compound & system & functional & remark & Ru-C distance in the transition state (breaking bond) [Å] & magnitude of the transition state's imaginary frequency (rigid slab) [cm-1] & net Bader charge on the adsorbate in the transition state [e] & zero-point correction to the forward barrier [eV] \\
\hline
the reaction RuCl2(CO)3* → RuCl2(CO)2* + CO* on Ru(0001) precovered with 11.8 Si per nm² & 1.02 nm² cell & rev-vdW-DF2 & the layer has a lower arrangement that the search missed; the barrier may be too high, as the path starts above the reactants' lowest state; the surface itself rearranges; the layer rearranges into a lower form than its reference & 2.87 & 123 & -1.60 & -0.04 \\